Q: What does r2SCAN+rVV10 and r2SCAN give for PtRb₂As₂ in #63?
A: The wavenumber of the most intense infrared band is 87 cm-1, the integrated intensity of the strongest infrared absorption band is 69.1 km/mol, the sum of IR intensities is 313 km/mol and the maximum polar LO phonon wavenumber is 282 cm-1.

Task: estimate the DFT (r2SCAN) result for cubic NbBaO₃ (at 600 K) (remark: metallic, and in good metals electrons carry most of the heat; by r2SCAN, their part is 74 W/(m K) at 300 K; the lattice part leaves out scattering by electrons, so may be too high).
Answer: lattice component of thermal conductivity (κ_l) 5.6 W m⁻¹ K⁻¹, lattice thermal conductivity without isotope scattering 5.6 W m⁻¹ K⁻¹, phonon thermal conductivity for a grain size of 100 nm 4.3 W m⁻¹ K⁻¹, lattice heat diffusivity 2.0 mm²/s, constant-volume heat capacity 2.84 MJ/(m³ K) and anharmonic phonon line width in % of frequency (heat-capacity-weighted average) 3.0

Task: estimate the r2SCAN+U+rVV10 and HSE06 result for FeSb₂F₈ in #2.
Answer: wavenumber of the most intense infrared band 348 cm-1, integrated intensity of the strongest infrared absorption band 827 km/mol, sum of IR intensities 3951 km/mol and maximum polar LO phonon wavenumber 602 cm-1

Q: What does HSE06 with spin–orbit coupling give for electrons in Pb3O4 in Pbam?
A: The thermopower at 900 K for a doping level of 1e+18 cm⁻³ is -615 uV/K, the thermopower at 900 K for a doping level of 1e+19 cm⁻³ is -417 uV/K, the thermopower at 900 K for a doping level of 1e+20 cm⁻³ is -227 uV/K and the thermopower at 900 K for a doping level of 1e+21 cm⁻³ is -80 uV/K.

Task: estimate the DFT (r2SCAN) result for Ti₂Sc₂O₅Se₂ in #139.
Answer: static dielectric constant κ 28.5

Task: estimate the r2SCAN+U result for VCaSi₄O₁₁ in #33.
Answer: E_form -3.03 eV per atom

Q: What does DFT (r2SCAN) give for TiHfN₂ in #123?
A: The temperature coefficient of resistivity at 300 K is 0.39 % per K, the electrical resistivity at 77 K is 3.1 uOhm cm, the ρ_wire (8 nm, 300 K, best of three axes) is 25 uOhm cm, the electronic mean free path λ at T = 300 K weighted by contribution to the current is 2.9 nm, the Drude momentum relaxation time at 300 K is 3.3 fs and the Wiedemann–Franz electronic thermal conductivity at 300 K is 31 W m⁻¹ K⁻¹.

Task: estimate the r2SCAN and HSE06 result for MgBaF₆ in #12.
Answer: static dielectric constant κ 7.8